First-principles data

formula & case & theory & remark & core-level In 3d binding-energy shift (relative to its element's mean in the defect-free film) [eV] \\
\hline
amorphous 1:3:6 indium-gallium-zinc oxide & In atom (neighbours O at 2.08, 2.10, 2.14, 2.27 and 2.36 Å; nearest metal Zn at 3.00 Å), defect-free, quenched sample 6 & r2SCAN ΔSCF & not checked against measurements; a learned potential made the glass & 0.41 \\
amorphous In-Zn oxide (In:Zn = 1:3) & In atom (with a share of the trapped electrons; neighbours O at 2.10, 2.13, 2.26, 2.36 and 2.36 Å; nearest metal Zn at 3.00 Å; 2.18 Å from the defect) at an O vacancy (charge 0; the missing O was bonded to 2 In and 2 Zn; nearest metals Zn at 1.8 Å, In at 2.2 Å, In at 2.2 Å, Zn at 2.4 Å and Zn at 3.1 Å) & LAK ΔSCF on r2SCAN geometries & not checked against measurements; a learned potential made the glass; it may ionize in a larger cell & 0.09 \\
indium gallium oxide (amorphous, 3 In per 1 Ga) & In atom (neighbours O at 2.02, 2.14, 2.19, 2.22 and 2.26 Å; nearest metal In at 3.18 Å), defect-free, quenched sample 6 & HSE06 ΔSCF on r2SCAN geometries & not checked against measurements; a learned potential made the glass & 0.34 \\
amorphous 2:3:1 indium-gallium-zinc oxide & In atom (neighbours O at 2.08, 2.09, 2.11, 2.16 and 2.29 Å; nearest metal Ga at 3.00 Å; 2.31 Å from the defect) at an O vacancy (charge +2; the missing O was bonded to 2 In and 2 Ga; nearest metals Ga at 2.1 Å, In at 2.3 Å, Ga at 2.4 Å, In at 2.7 Å and Ga at 3.3 Å) & HSE06 ΔSCF on r2SCAN geometries & not checked against measurements; a learned potential made the glass; without the cell's charged background, about 0.2 eV higher per unit of positive charge & 0.49 \\